Computed values

| Compound | Space group | Functional | Result |
|---|---|---|---|
| TaPd6Zn | P4/mmm | SCAN | density of states within about 0.2 eV of the Fermi energy 0.416 states/eV per atom |
| InSbO$_3$ | R3m | DD-PBE0 | computed lowest direct bandgap 5.668 eV |